Computed values

Compound & Space group & Case & Method & Remark & Result \\
\hline
ilmenite-type VCuO3 & R-3 & vanadium-on-Cu antisite, in the growth limit that most favours this defect & r²SCAN with HSE06 band edges & further charges may be stable & formation energy (charge +4, Fermi level at VBM) -2.00 eV; formation energy (charge +2, Fermi level at VBM) -0.92 eV; formation energy (charge +1, Fermi level at VBM) 0.07 eV; formation energy (charge 0, Fermi level at VBM) 1.17 eV \\
anatase TiO2 & I41/amd & interstitial Au, in the growth that favours it most & r²SCAN with HSE06 band edges & further charges may be stable & formation energy (charge +2, Fermi level at VBM) -1.05 eV; formation energy (charge +1, Fermi level at VBM) 1.27 eV \\
alpha-Al2O3 & - & Ta at the Al position (Ta(Al)), in the growth limit that most favours this defect & r²SCAN with HSE06 band edges & - & formation energy (charge +1, Fermi level at VBM) -1.63 eV \\
Sn2Ba3O7 & I4/mmm & H at an interstitial site (H(i)), in the growth limit that most favours this defect & r²SCAN with HSE06 band edges & - & formation energy (charge 0, Fermi level at VBM) 1.79 eV \\
ReNa3Rb2O6 & C2/m & Mo at the Re position (Mo(Re)), in the growth limit that most favours this defect & r²SCAN with HSE06 band edges & further charges may be stable & formation energy (charge +1, Fermi level at VBM) -0.21 eV; formation energy (charge 0, Fermi level at VBM) 1.27 eV; formation energy (charge -1, Fermi level at VBM) 2.89 eV \\
BiMg2O6P & Pnma & Pb at the Bi position (Pb(Bi)), in the growth limit that most favours this defect & r²SCAN with HSE06 band edges & - & formation energy (charge +1, Fermi level at VBM) 0.40 eV \\
wurtzite BP & - & B self-interstitial (B(i)), in the growth limit that most favours this defect & r²SCAN with HSE06 band edges & - & formation energy (charge -2, Fermi level at VBM) 9.88 eV \\
monoclinic HfO2 & P21/c & Au on Hf's site, in the growth that favours it most & r²SCAN with HSE06 band edges & - & formation energy (charge 0, Fermi level at VBM) 3.99 eV; formation energy (charge -1, Fermi level at VBM) 5.23 eV; formation energy (charge -2, Fermi level at VBM) 8.58 eV; formation energy (charge -3, Fermi level at VBM) 12.40 eV \\
Mg3N2 & Ia-3 & O on N's site, site 24d at 0.28 0 0.25, in the growth that favours it most & r²SCAN with HSE06 band edges & further charges may be stable & formation energy (charge +1, Fermi level at VBM) -1.57 eV; formation energy (charge 0, Fermi level at VBM) 1.15 eV \\
In2Ge2O7 & Fd-3m & Ge monovacancy (V(Ge)), in the growth limit that most favours this defect & r²SCAN with HSE06 band edges & - & formation energy (charge +4, Fermi level at VBM) 1.43 eV \\
γ-Ge3N4 & - & Si at the N position (Si(N)), μi fixed by the host's decomposition phases & r²SCAN with HSE06 band edges & - & formation energy (charge +3, Fermi level at VBM) 2.70 eV \\
NbLaNaKO5 & P4/nmm & Na monovacancy (V(Na)), in the growth limit that most favours this defect & r²SCAN with HSE06 band edges & - & formation energy (charge +2, Fermi level at VBM) 0.15 eV \\